## B$_4$P$_3$Sb [No. 156]
GFN1-xTB (tight binding) results
remark: without LO-TO splitting
top optical phonon: 782 cm⁻¹

## Sn$_3$SeS$_5$ [No. 146], -2.25% uniaxial strain along [11-20]
HSE06+D3(BJ) results
remark: without LO-TO splitting
top optical phonon: 353 cm⁻¹

## PbSnGe$_2$ [No. 26], -0.8% biaxial strain in the (001) plane
PET-OMAD-S (machine-learned potential) results
remark: without LO-TO splitting
top optical phonon: 216 cm⁻¹

## BBr$_3$ (tribromoborane) [No. 176], at 4 GPa
PBEsol+D3 results
remark: without LO-TO splitting
top optical phonon: 804 cm⁻¹